1. FeNi2S4 in C2/m: DFT-HSE06 (remark: doubtful) max. atomic spin moment ms 3.715 μB
2. VNb5N3 in Cm: DFT-PBEsol bulk modulus B0 275 GPa
3. TaNb2N3 in P4/mmm: DFT-HSE06 lowest Γ-point phonon frequency excluding acoustic modes (imaginary reported as negative) 138.7 cm⁻¹
4. MgTi2Sn in P4/mmm: DFT-PBEsol ρ × λ (directional average) 10.62 10⁻¹⁶ Ω m², product of resistivity and electron mean free path in the ab plane 9.888 10⁻¹⁶ Ω m², ρλ along the c-axis 12.44 10⁻¹⁶ Ω m², Hill-averaged Poisson ratio 0.251, longitudinal acoustic velocity (polycrystalline average) 5.677 km/s, vt (polycrystal) 3.274 km/s